Calculated properties

Ca4LaN3 [R-3m] | vdW-DF-cx | volume per atom: 22.3 A^3/atom